Compound	Symmetry	Method	Theoretical Kane parameter Ep for the transition across the lowest direct bandgap [eV]
MgGeP2	I-42d	r2SCAN meta-GGA	0.00